Calculated properties

Formula & Symmetry & System & Theory & Remark & Result \\
\hline
C49 TiSi2 & Cmcm & - & r²SCAN+SOC & - & electronic density of states near the Fermi level (within about 0.4 eV) 0.262 states/eV per atom \\
monoclinic MgAu8Al2 & C2/m & - & DFT (LDA) & - & computed electronic band gap 0.0 eV \\
Ag2S3 & Fdd2 & (100) surface, 12.0 Å film & DFT-r2SCAN & - & γ_surf 0.5 J m⁻² \\
Y3MnAl3SiGe & P-6 & - & DFT-HSE06 & doubtful: it includes the strain energy of another functional's geometry & heat of formation -0.6 eV per atom \\